Calculated properties

GaAl3As4 (R3m), -2% biaxial strain in the (0001) plane / mBJ / calculated smallest direct gap 2.232 eV [experiment: unstrained Ga0.25Al0.75As (alloy, F-43m): smallest direct gap 2.42 eV (300 K, Schottky barrier photoresponse)]
Ba2SrZr2PbO9 (P-3m1) / HSEsol / calculated smallest direct gap 4.904 eV
In3Al2P3Sb2 (Imm2), +0.5% uniaxial deformation along [100] / evGW0@r2SCAN / calculated smallest direct gap 1.213 eV
tetragonal calcium titanium oxide perovskite, -2.25% uniaxial deformation along [001] / SCAN / calculated smallest direct gap 2.756 eV [experiment: unstrained CaTiO3 (orthorhombic perovskite, Pnma): smallest direct gap 3.5 eV (Gamma-Gamma, approximate)]